Calculated properties

formula	space group	functional	B$_{0}$ [GPa]
Y$_{4}$O$_{4}$NI	#164	r2SCAN+rVV10	113
intermetallic YWPd$_{6}$	#123	r²SCAN	175
Mo$_{3}$B$_{2}$S$_{9}$	#189	r2SCAN+rVV10	48
ZnMg$_{2}$Cu$_{3}$Cs$_{3}$Te$_{6}$	#44	r²SCAN	25
NiGe$_{7}$V$_{8}$O$_{32}$	#42	r2SCAN+U	233
Mg$_{3}$SiO	#15	r2SCAN+rVV10	58
AgSrAsO$_{4}$	#63	r²SCAN	86
Cd$_{2}$IrRh$_{4}$SiB$_{2}$	#127	r²SCAN	230
VO$_{2}$F	#9	r²SCAN	29
intermetallic W$_{17}$Re$_{12}$	#217	r²SCAN	340
MnSi$_{2}$O$_{6}$	#2	r2SCAN+U+rVV10	51
Mg5Pd4Sb4	P-43m	r²SCAN	86
trigonal K$_{2}$GeF$_{6}$	-	r²SCAN	34
FeLiSiO$_{4}$	#146	r2SCAN+U	88
layered perovskite RuSr$_{2}$O$_{4}$	-	r²SCAN	147
AlSi2C2N	Cmc21	r²SCAN	220
Ta$_{10}$As$_{3}$Se$_{2}$	#67	r²SCAN	74
Na$_{2}$Ba$_{4}$C$_{12}$H$_{7}$	#164	r2SCAN+rVV10	71
calcium nitride (CaN$_{4}$)	#141	GGA-PBEsol	28
Ga4Al12GeAs15	R3m	r²SCAN	73
silver hafnium titanium sulfide (AgHf$_{3}$Ti$_{8}$S$_{16}$)	#164	r²SCAN	57
titanium tantalum silicide (TiTaSi$_{2}$)	#11	GGA-PBEsol	185
AlMn$_{8}$Si$_{15}$O$_{40}$	#1	r2SCAN+U	132
bismuth titanium sulfide (Bi$_{4}$TiS$_{8}$)	#216	r²SCAN	37
Zn5Te4Se	P3m1	r2SCAN+rVV10	54
strontium hafnium nitride (SrHf$_{2}$N$_{3}$)	#12	r²SCAN	194
Bi$_{2}$Sb$_{3}$As$_{3}$O$_{12}$	#7	r²SCAN	20
InRhO4	P21/c	r²SCAN	186
CsTa14Si14N35	P-6	r²SCAN	84
intermetallic MgRh$_{3}$Be	#221	r2SCAN+rVV10	159
Ir$_{2}$Cd$_{2}$O$_{7}$ pyrochlore	-	r²SCAN	191
yttrium molybdenum oxide (YMoO$_{3}$)	#62	r2SCAN+U	186